Simulation summary

Q: What does r²SCAN give for cubic CdTe in F-43m (under equibiaxial tensile strain in the (100) plane, relaxed along the normal)?
A: The average in-plane true stress at 12% biaxial strain is 3.45 GPa, the average in-plane true stress at 14% biaxial strain is 4.01 GPa, the average in-plane true stress at 16% biaxial strain is 4.68 GPa and the average in-plane true stress at 18% biaxial strain is 5.45 GPa.

Task: estimate the RPBE result for cubic InAs in F-43m (under equibiaxial tensile strain in the (111) plane, relaxed along the normal).
Answer: average in-plane true stress at 0.8% biaxial strain 0.75 GPa, average in-plane true stress at 2% biaxial strain 1.78 GPa, average in-plane true stress at 4% biaxial strain 3.28 GPa, average in-plane true stress at 6% biaxial strain 4.49 GPa, average in-plane true stress at 8% biaxial strain 5.45 GPa and average in-plane true stress at 10% biaxial strain 6.18 GPa